Computed values

According to hybrid DFT (HSE06), TiV (Cmmm) (on the lattice of TiNb) has a net magnetic moment of 1.50 μB per atom.

At the AM05 level, PbHgS2 (P-4m2) shows a mean electron effective mass of 0.28 electron masses.

At the DFT (r2SCAN) level, Mo5V2Ta (I4/mmm) (on the lattice of TaNb2Mo5) shows a mean distance to the nearest neighbour of 2.752 Å and a mean distance from the V site to its 8 nearest neighbours of 2.750 Å.

According to DFT (r2SCAN), CuRu2 (P-6m2) (remark: without LO-TO splitting) has a highest zone-center phonon frequency of 281 cm⁻¹.

At the MS2 level, MgZn2Sb2 (P-3m1) (remark: doubtful: it includes the strain energy of another functional's geometry) shows a formation energy of -0.10 eV per atom.

At the hybrid DFT (HSE06) level, Pt2FeMg (P4/mmm) (+1% biaxial strain in the (001) plane) shows a net magnetic moment of 1.02 μB per atom.

According to DFT (r2SCAN), InPdPt (C2/m) (+1.8% shear strain between [010] and [001]) has a density of states within about 0.2 eV of the Fermi level of 0.304 states/eV per atom, an energy relative to the unstrained cell of 1.053 meV/atom and a shear stress of 1.137 GPa.

At the hybrid DFT (HSE06) level, paramontroseite VO2 (Pnma) (+1.2% biaxial strain in the (010) plane) shows a net magnetic moment of 0.33 μB per atom.

According to HSEsol, AlB3P2As2 (P3m1) has a volume of 14.3 Å³ per atom.

According to hybrid DFT (HSE06), AlSc4CuTe8 (P-42m) has a theoretical smallest direct gap of 1.872 eV.

At the r2SCAN+rVV10 level, ScInSb2S6 (R3m) (+3% biaxial strain in the (0001) plane) shows a strain normal to the (0001) plane of -2.517 %.

At the hybrid DFT (HSE06) level, HgKRbO2 (I4mm) shows a theoretical smallest direct gap of 3.522 eV.

According to r2SCAN+SOC, Zn4RbP2As (P4/mmm) has a hole mass (harmonic mean over directions) of 0.322 m_e.

According to HISS, ZnCd5S4Te2 (P3m1) has a theoretical band gap of 1.01 eV.

According to r2SCAN+SOC, InGa5AlSb7 (R3m) has a volume of 29.8 Å³ per atom.

According to DFT (r2SCAN), CuAgGa2S2Se2 (P1) has a formation energy of -0.61 eV per atom.